First-principles data

crystal & space group & functional & remark & ΔHf [eV/atom] & lab value \\
\hline
TaIrRhIn & I-4m2 & HSE06 hybrid DFT & - & -0.65 & - \\
V2N & Pnnm & BLYP & doubtful: it includes the strain energy of another functional's geometry & -0.87 & V2N (P-31m): formation enthalpy = -264.5 kJ/mol (298 K) \\
TiGe3 & I4/mmm & rev-vdW-DF2 & doubtful: it includes the strain energy of another functional's geometry & 0.00 & - \\
VPtGa & F-43m & r2SCAN meta-GGA & - & -0.55 & - \\
NiCo2Sn2 & P-6m2 & PET-OMat-S (machine-learned potential) & not the ground state & -0.01 & - \\
Lu2CN2O2 & P63/mmc & SevenNet-l3i5 (machine-learned potential) & - & -2.27 & - \\
Ba2PbS3 & P-3m1 & WC & - & -1.61 & - \\
TiIrCuAl6 & P4mm & HSE06 hybrid DFT & doubtful: it includes the strain energy of another functional's geometry & -0.30 & - \\
MgSiN2 & Cm & PET-MAD-S 1.6 (machine-learned potential) & - & -1.25 & - \\
Lu5ScTaO12 & P1 & HSE06 hybrid DFT & - & -3.42 & - \\
Sc3InGa2N6 & P3m1 & BLYP & doubtful: it includes the strain energy of another functional's geometry & -0.97 & - \\
ZrAuGe2 & P4/nmm & OFR2 & - & -0.44 & - \\
ordered Mg0.25Zn0.75O & I4/mmm & PBEsol+D3(BJ) & doubtful: it includes the strain energy of another functional's geometry & -1.76 & - \\
TaWV2C4 & P3m1 & r2SCAN+SOC & - & -0.20 & - \\
Ba4SrAu2S7O & Cm & DFT (PBEsol) & - & -1.49 & - \\
Re2MoS3Se2Te & Cm & HSE06+D3(BJ) & - & -0.51 & - \\
Ca3Al4Ga2 & P-62m & WC & doubtful: it includes the strain energy of another functional's geometry & -0.41 & - \\
CdMgAsO4F & C2/c & DFT (PBEsol) & - & -1.94 & - \\
Li2LuBiTe4 & P2/m & SCAN & doubtful: it includes the strain energy of another functional's geometry & -0.93 & - \\
Ba2CaO3 & Immm & DFT (PBEsol) & - & -2.71 & - \\
V6Mo3Mn2Cr & Cmmm & r2SCAN meta-GGA & - & -0.07 & - \\
KRbCu2ZrTe4 & P2 & DFT (PBEsol) & - & -0.71 & - \\
CuMnSb & P4/nmm & MACE-MPA-0 (machine-learned potential) & - & 0.23 & - \\
SrAl2GaGe & Imm2 & optB86b-vdW & doubtful: it includes the strain energy of another functional's geometry & -0.34 & - \\